## gaseous GaHBr, name: bromohydridogallium
G0W0@ωB97X-D3(BJ)//ωB97X-D3(BJ) results
remark: not checked against measurements
binding energy of occupied level 1 counted down from the HOMO, degenerate levels counted once: 8.5 eV
binding energy of occupied level 2 counted down from the HOMO, degenerate levels counted once: 10.8 eV
binding energy of occupied level 3 counted down from the HOMO, degenerate levels counted once: 10.9 eV
binding energy of occupied level 4 counted down from the HOMO, degenerate levels counted once: 11.5 eV
binding energy of occupied level 5 counted down from the HOMO, degenerate levels counted once: 12.2 eV
binding energy of occupied level 6 counted down from the HOMO, degenerate levels counted once: 14.6 eV

## OsAl (Pm-3m), Fe migration by the vacancy mechanism, on Al's site, paired with a vacancy of Al
DFT (r2SCAN) results
remark: this method missed its lab check
Ea for diffusion at constant cv: 4.81 eV

## an SnS-type monolayer of SiS, relaxed from a polar start
DFT (LDA) results
remark: not checked against measurements; the polarization's branch is taken from another method; another form is lower than the polar one
in-plane component of the 2D polarization: 632 pC/m
Z_eff per metal atom over its polar displacement: 4.3 e

## thermal ALD of CuAl2 on Al-terminated θ-CuAl2(001) from [CuI]3, then Al(N(CH3)2)3, then H2, doses: 10 Pa for 2 s then 100 Pa for 10 s then 100 Pa for 10 s, with 5 s purges
a mean-field microkinetic model on optB88-vdW//rev-vdW-DF2 (worse than guessing on published processes) results
remark: this model missed its lab check; growth may be false or begin too cold, as the functionals may put it too far downhill; growth from the precursor alone may be false; saturation is unsure, as dense layers rebuild the surface; unlimited, CVD-like growth from an endless supply of gas, off the film's composition, with solid C favoured; the cycles swing, perhaps falsely, and their mean is taken
net areal density of Al atoms added per cycle at 300 °C: 2.3 atoms/nm²
net areal density of Cu atoms added per cycle at 300 °C: 6.9 atoms/nm²

## Ru (Fm-3m), in compression along [100], other stresses relaxed
RPBE results
remark: past the first instability in r2SCAN
compressive load per unit instantaneous area at 16% axial shortening: 41.9 GPa

## wurtzite ZnO with Na on 8.33% of the cation sites and compensating vacancies on 4.17% of the O sites, stress-free, one quasi-random Zn44Na4O46 cell
hybrid DFT (HSE06) results
remark: this method missed its lab check
calculated bandgap energy (counting any defect levels): 2.27 eV

## [TiF(H₂O)₅]2+ = [TiF(OH)(H₂O)₄]+ + H+ (aqueous)
r2SCAN-D4/SMD//B3LYP-D4 with 12 explicit outer waters results
remark: the same calculation in ωB97M-V/SMD missed its lab check; the method's mean absolute error on like measurements is 2.6 log units
pKa (25 °C): 1.0

## the reaction SiH3CH3* → SiH2CH3* + H* on Ni/Si-terminated NiSi(111) precovered with 2.6 Si per nm², 1.16 nm² cell
RPBE//rev-vdW-DF2 results
reverse activation barrier from the separately adsorbed products: 1.29 eV
ETS − E(gas-phase reactant): 0.73 eV
transition-state destabilization relative to the clean surface, both energies referenced to the gas (positive = less stable): 0.25 eV

## hydroxylated rutile SnO₂(110) with 4.7 terminal OH and 4.7 bridging OH per nm², reaction O-H* + Sn(iPr)(NMe2)3 → O-Sn(iPr)(NMe2)2* + HNMe2 (first ligand exchange), A = 1.29 nm² per surface cell
r2SCAN+rVV10 results
remark: not checked against measurements; sensitive to the slab's thickness
precursor-state adsorption energy before reaction (negative = bound): -1.17 eV
reaction energy for the lowest-energy site found, between separated reactants and separated products: -1.22 eV

## corundum (Al₂O₃), complex formed by aluminum-site calcium and oxygen-site carbon, charge -1, spin 1, about C1 symmetry, nucleus: O with 4 Al at 1.85 to 2.01 Å, 2.63 Å from the atom with the most spin
r2SCAN on HSE06 geometries results
¹⁷O CQ: 2.53 MHz
Voronoi spin population of the atom: 0.051 electrons

## C2H5C5H4 overlayer on Co–Si-terminated CoSi₂(110), in-plane cell area 1.21 nm²
r2SCAN+rVV10//rev-vdW-DF2 results
remark: not checked against measurements
E_f per adsorbate at 0.8 nm⁻² (average, referenced to CH₄(g) and H₂(g)): 6.74 eV
E_f per adsorbate at 1.6 nm⁻² (average, referenced to CH₄(g) and H₂(g)): 6.75 eV
E_f per adsorbate at 2.5 nm⁻² (average, referenced to CH₄(g) and H₂(g)): 6.78 eV
E_f per adsorbate at 3.3 nm⁻² (average, referenced to CH₄(g) and H₂(g)): 7.01 eV
E_f per adsorbate at 4.9 nm⁻² (average, referenced to CH₄(g) and H₂(g)): 7.52 eV

## monoclinic HfO2(001) on amorphous SiO2, O atom (bonded to 2 Si at 1.62 to 1.66 Å with an angle of 118°; 5.2 Å from the defect's centre; 1.2 Å into the amorphous SiO2 from the interface) at an O vacancy (charge -1; spin moment 1 μB; 2.5 Å into the monoclinic HfO2 from the interface) in a stack
hybrid DFT (HSE06) results
remark: one small model of the interface
ground-state O partial charge from intrinsic atomic orbitals: -0.93 e

## the aqueous reaction HF + Hf(OH)3(NH2) → NH3 + HfF(OH)3, undissociated molecules at 1 mol/L in pure water, no explicit solvent
ωB97M-V/SMD//B3LYP-D4 results
remark: checked against only a few measurements; the continuum hydrates HF too weakly
ΔG of reaction (25 °C): -125.4 kJ mol⁻¹
change in electronic energy on reaction: -128.9 kJ mol⁻¹

## amorphous In-Ga-Zn oxide (In:Ga:Zn = 1:3:2), O atom (neighbours Ga at 1.82 Å (which has 4 O), Zn at 1.94 Å (5 O), Ga at 1.97 Å (5 O)), defect-free, quenched sample 5, 1 eV broadening, energy scale calibrated to ZnO's measured peak
r2SCAN with half a core hole results
remark: such values missed their lab check; a learned potential made the glass
oxygen K-edge XAS onset (0.25 Mb cross-section threshold): 532.62 eV
O K-edge XAS centroid (528–548 eV): 539.19 eV
O K-edge XANES peak energy (peak 1 of 3): 535.2 eV
E_peak (O K-edge XAS, 2nd of 3 peaks): 540.8 eV
energy of the 3rd of 3 absorption maxima at the oxygen K edge: 544.5 eV

## hydroxylated (1̄11) face of monoclinic-phase HfO₂ bearing 2.3 terminal and 2.3 bridging OH groups per square nanometer, surface O atom (bonded to Hf, and to Zn of the adsorbate; 0.1 Å above the adsorbate-free surface's top heavy atom) beside the adsorbed product of the step O-H* + O-ZnEt* → (O)2Zn* + C2H6 (earlier: ZnEt2 binds at O-H and loses Et as C2H6), adsorbed at an areal density of 0.76/nm²
r2SCAN ΔSCF on r2SCAN+rVV10 geometries results
remark: its lab check passed, but had no case like this; the product may have lower forms
O 1s BE (vs. E_vac of the adsorbate-free surface, one-point calibration to experiment): 534.56 eV
O 1s core-level shift with respect to the substrate line: -0.65 eV
initial-state component of the O 1s binding energy shift with respect to the substrate line: -0.71 eV
final-state (screening) contribution to the O 1s binding energy shift from the substrate line: 0.06 eV

## Si(NHSiH₃)₂(NH₂)-NHSiH₃ + NH₄⁺/HF₂⁻ reaction in water (Si–N cleavage, silicon nitride cluster model), 1 M pre-complexed etchant, +3 explicit H2O, associative route
ωB97M-V/SMD//B3LYP-D4 results
remark: this method missed its lab check
electronic energy change from the isolated reactants to intermediate 3 (adduct): -80.4 kJ mol⁻¹
electronic energy ΔE of transition state 4 (Si–N bond rupture) referenced to the free reactants: -64.9 kJ mol⁻¹
electronic energy of the post-reactive complex measured from the reactants at infinite separation: -120.4 kJ mol⁻¹